With r²SCAN+U, we obtain for Ba2CuSbO6 [Fm-3m] a volumetric mass density of 6.99 g cm⁻³, a ΔE vs. competing phases of 60 meV per atom and a DOS(E$_{F}$) of 0.09 per eV per atom.
Calculations on LuTe$_{2}$ [C2/m] with r2SCAN meta-GGA yield a volumetric mass density of 7.35 g cm⁻³, a ΔE vs. competing phases of 90 meV per atom and an E$_{coh}$ per atom of 4.16 eV atom⁻¹.
In the lab, CaC2 (tetragonal, I4/mmm) shows a density of 2.22 g/cm³ (298 K). With r2SCAN meta-GGA, we obtain for calcium acetylide (CaC$_{2}$) [P$\bar{1}$] a volumetric mass density of 2.43 g cm⁻³, a ΔE vs. competing phases of 97 meV per atom and an E$_{coh}$ per atom of 5.91 eV atom⁻¹.
With r2SCAN meta-GGA, we obtain for Ba3HfO5 [Amm2] a volumetric mass density of 6.89 g cm⁻³, a ΔE vs. competing phases of 12 meV per atom and an E$_{coh}$ per atom of 6.23 eV atom⁻¹.
With r2SCAN meta-GGA, we obtain for Ba$_{2}$HfReN$_{5}$ [Pnma] a volumetric mass density of 7.79 g cm⁻³, a ΔE vs. competing phases of -89 meV per atom and an E$_{coh}$ per atom of 5.86 eV atom⁻¹.
With r²SCAN+rVV10, we obtain for B$_{6}$Sb [R$\bar{3}$m] a volumetric mass density of 4.31 g cm⁻³, a ΔE vs. competing phases of -1 meV per atom and an E$_{coh}$ per atom of 5.80 eV atom⁻¹.
Calculations on TiRuO$_{4}$ [P2$_{1}$/c] with r2SCAN meta-GGA yield a volumetric mass density of 5.60 g cm⁻³ and an E$_{coh}$ per atom of 5.94 eV atom⁻¹.
Calculations on Cu$_{3}$O$_{4}$ [P2$_{1}$] with r²SCAN+U yield a volumetric mass density of 6.00 g cm⁻³ and a ΔE vs. competing phases of 78 meV per atom.
With r²SCAN+rVV10, we obtain for Mg$_{3}$BiAs$_{2}$P [Cm] a volumetric mass density of 4.93 g cm⁻³, a ΔE vs. competing phases of 47 meV per atom and an E$_{coh}$ per atom of 3.06 eV atom⁻¹.
Calculations on LuNi$_{2}$O$_{4}$ [Fd$\bar{3}$m] with r2SCAN meta-GGA yield a volumetric mass density of 7.56 g cm⁻³, a ΔE vs. competing phases of 160 meV per atom, an E$_{coh}$ per atom of 5.53 eV atom⁻¹ and a DOS(E$_{F}$) of 0.53 per eV per atom.
Calculations on ordered Ba$_{0.5}$Sr$_{0.5}$PbCd$_{2}$O$_{4}$ [I4/mmm] with r2SCAN meta-GGA yield a volumetric mass density of 8.01 g cm⁻³, a ΔE vs. competing phases of 195 meV per atom, an E$_{coh}$ per atom of 3.77 eV atom⁻¹ and a DOS(E$_{F}$) of 0.06 per eV per atom.
With r²SCAN+U, we obtain for BaZnFeF7 [P21/c] a volumetric mass density of 4.93 g cm⁻³ and a ΔE vs. competing phases of -5 meV per atom.
With r2SCAN meta-GGA, we obtain for TiTa$_{3}$O$_{8}$ [Immm] a volumetric mass density of 8.62 g cm⁻³, a ΔE vs. competing phases of 47 meV per atom, an E$_{coh}$ per atom of 7.25 eV atom⁻¹ and a DOS(E$_{F}$) of 0.28 per eV per atom.
With r2SCAN meta-GGA, we obtain for B$_{2}$S [I4$_{1}$/amd] a volumetric mass density of 2.92 g cm⁻³, a ΔE vs. competing phases of 212 meV per atom and an E$_{coh}$ per atom of 5.30 eV atom⁻¹.
With r2SCAN meta-GGA, we obtain for RuNb2O5 [P-1] a volumetric mass density of 5.44 g cm⁻³, a ΔE vs. competing phases of 95 meV per atom, an E$_{coh}$ per atom of 6.60 eV atom⁻¹ and a DOS(E$_{F}$) of 0.15 per eV per atom.
With r²SCAN+rVV10, we obtain for Cu$_{2}$Ni$_{3}$S$_{4}$ [P2$_{1}$/c] (spin-restricted) a volumetric mass density of 5.53 g cm⁻³, an E$_{coh}$ per atom of 4.27 eV atom⁻¹ and a DOS(E$_{F}$) of 0.185 per eV per atom.
With r2SCAN meta-GGA, we obtain for ordered Ba$_{0.6}$Ca$_{0.4}$O [P4] a volumetric mass density of 4.97 g cm⁻³, a ΔE vs. competing phases of 107 meV per atom and an E$_{coh}$ per atom of 5.28 eV atom⁻¹.
With r2SCAN meta-GGA, we obtain for TiNb$_{2}$Fe$_{4}$Sn [P4/mmm] a volumetric mass density of 8.06 g cm⁻³, a ΔE vs. competing phases of 130 meV per atom, an E$_{coh}$ per atom of 4.97 eV atom⁻¹ and a DOS(E$_{F}$) of 0.46 per eV per atom.
With r2SCAN meta-GGA, we obtain for MnAlGe$_{2}$ [Cmcm] a volumetric mass density of 6.19 g cm⁻³, a ΔE vs. competing phases of 219 meV per atom, an E$_{coh}$ per atom of 3.59 eV atom⁻¹ and a DOS(E$_{F}$) of 0.25 per eV per atom.
With r2SCAN meta-GGA, we obtain for NbCo7P24 [R-3] a volumetric mass density of 4.35 g cm⁻³, a ΔE vs. competing phases of 115 meV per atom, an E$_{coh}$ per atom of 4.18 eV atom⁻¹ and a DOS(E$_{F}$) of 0.13 per eV per atom.
With r2SCAN meta-GGA, we obtain for Au$_{2}$RuO$_{5}$ [P1] a volumetric mass density of 5.95 g cm⁻³, a ΔE vs. competing phases of 177 meV per atom and an E$_{coh}$ per atom of 3.78 eV atom⁻¹.
Calculations on PtSc2S4 [R-3m] with r²SCAN+rVV10 yield a volumetric mass density of 4.86 g cm⁻³, a ΔE vs. competing phases of 296 meV per atom, an E$_{coh}$ per atom of 5.27 eV atom⁻¹ and a DOS(E$_{F}$) of 0.12 per eV per atom.
With r²SCAN+U+rVV10, we obtain for CrSn$_{2}$O$_{6}$ [P2$_{1}$/c] a volumetric mass density of 6.43 g cm⁻³, a ΔE vs. competing phases of 49 meV per atom and a DOS(E$_{F}$) of 0.03 per eV per atom.
With r²SCAN+rVV10, we obtain for BiCu$_{2}$InTe$_{4}$ [Pnma] a volumetric mass density of 6.69 g cm⁻³, a ΔE vs. competing phases of 33 meV per atom and an E$_{coh}$ per atom of 3.16 eV atom⁻¹.